Computed values

Formula, Space group, System, Method, Energy above hull after full Li removal [meV/atom]
LiFe2O2(BO3), P2/m, element: Li, r2SCAN+U, 176
LiCoP3O9, P21, element: Li, r2SCAN+U, 56
LiCr(CO3)2, R-3, element: Li, DFT (r2SCAN), 120
LiMnF4, P21/c, element: Li, DFT (r2SCAN), 47